Calculated properties

PBEsol+D3(BJ) predicts that trizinc dinitride (space group #194) has a formation energy of 0.03 eV per atom. Experiment gives Zn3N2 (cubic, Ia-3) a formation enthalpy of -23 kJ/mol.
SevenNet-0 (machine-learned potential) gives nickel disilicide (space group #58) (remark: doubtful: it relaxed to a cell whose proportions differ from the given one's by over 8%) a formation energy of -0.28 eV per atom. Experimentally, NiSi2 (CaF2 type, Fm-3m) has a formation enthalpy of -20.7 kcal/mol, or -0.299 eV/atom.
HSE06 predicts that Ga$_{4}$Se$_{3}$Te$_{3}$ (space group #1) has a formation energy of -0.56 eV per atom.
PBEsol predicts that AlLaO$_{8}$Ta$_{2}$ (space group #10) has a formation energy of -2.96 eV per atom.
HSE06 predicts that Al$_{3}$N$_{7}$Y$_{4}$ (space group #160) has a formation energy of -1.36 eV per atom.
WC predicts that In$_{2}$S$_{5}$Te (space group #1) has a formation energy of -0.29 eV per atom.
WC predicts that NbRuB (space group P-62m) (remark: doubtful: it includes the strain energy of another functional's geometry) has a formation energy of -0.55 eV per atom.
LDA gives BrCsF$_{2}$Sn (space group #8) a formation energy of -2.25 eV per atom.
r2SCAN predicts that C$_{5}$MoNb$_{2}$W$_{2}$ (space group #156) has a formation energy of -0.23 eV per atom.
rSCAN gives Br$_{2}$HY (space group #194) (remark: doubtful: it includes the strain energy of another functional's geometry) a formation energy of -1.84 eV per atom.
LDA predicts that NaRbS$_{4}$Sb$_{2}$ (space group #5) (remark: doubtful: it includes the strain energy of another functional's geometry) has a formation energy of -0.73 eV per atom.
HSE06 predicts that AgAu$_{5}$Sn$_{2}$ (space group #139) has a formation energy of -0.02 eV per atom.